Computed values

rutile titanium dioxide in #136, point defect V$_\text{Ti}$, charge 0, spin 1, about C1 symmetry, nucleus: Ti with 6 O at 1.75 to 2.41 Å, 3.12 Å from the atom with the most spin by DD-PBE0 on HSE06 geometries (remark: the state is in doubt) → ⁴⁷Ti isotropic hyperfine coupling constant -0.36 MHz, ⁴⁷Ti anisotropic hyperfine coupling b (A∥ = a + 2b) -0.69 MHz, nuclear quadrupole coupling constant C$_Q$ of ⁴⁷Ti 45.2 MHz, integrated spin magnetization in the atom's Voronoi volume 0.008 electrons